{"compound": "methyl-terminated OSG (SiCOH) with Me/Si ≈ 0.67 (Si₂₇C₁₈O₄₅H₅₄ cell)", "system": "reaction Si-O + H2 → Si-H + H-O of one molecule with one Si-O bond, at one 1.64 Å bond picked for a low transition state, with the attacked Si bonded to 3 O and 1 C, and the leaving O to 2 Si at an angle of 127° to the bond", "method": "r2SCAN on r2SCAN+rVV10 geometries", "remark": "the same calculation in r2SCAN+rVV10 missed its lab check on reaction energies; the glass is a bond-switching model", "energy of the product minus that of the free molecule plus the empty glass [eV]": 1.15}